Simulation summary

| compound | space group | method | width of the photon-energy range with hyperbolic dispersion [eV] | mean interband ε″ (800–2500 nm) |
|---|---|---|---|---|
| Ge2LaNi9 | I41/amd, No. 141 | r2SCAN meta-GGA | 0.00 | 59 |
| Y2NiGe3 | Pmm2 | r2SCAN meta-GGA | 0.00 | 29 |
| GaNi9Ti2 | P4/mmm, No. 123 | r2SCAN meta-GGA | 0.00 | 46 |
| MgPtZn2 | Pnma | r2SCAN meta-GGA | 0.00 | 36 |
| Au2Mg2Sr | I4/mmm, No. 139 | r2SCAN meta-GGA | 0.00 | 37 |
| BaO2Pd | P4/mmm, No. 123 | r2SCAN meta-GGA | 0.44 | 1.4 |
| IrMgPdZn | Pmmm, No. 47 | r2SCAN meta-GGA | 0.00 | 20 |
| In2Pd2Zn | P-3m1, No. 164 | r2SCAN meta-GGA | 0.00 | 17 |
| Pd8SeTe2 | C2/m, No. 12 | r2SCAN meta-GGA | 0.00 | 40 |
| InNi9Si2 | P4/mmm, No. 123 | r2SCAN meta-GGA | 0.00 | 62 |
| Bi2Sn5Y3 | Cmmm, No. 65 | r²SCAN+rVV10 | 0.00 | 57 |
| Cu3Ni4Si | I4/mmm, No. 139 | r2SCAN meta-GGA | 0.00 | 35 |
| Fe6GaSi | P4/mmm, No. 123 | r2SCAN meta-GGA | 0.00 | 39 |
| CaCu6Y2 | P6/mmm, No. 191 | r2SCAN meta-GGA | 0.00 | 37 |
| RuCuGa2 | P4/mmm | r2SCAN meta-GGA | 0.00 | 19 |
| Ga3Al | I4/mmm | r2SCAN meta-GGA | 0.00 | 83 |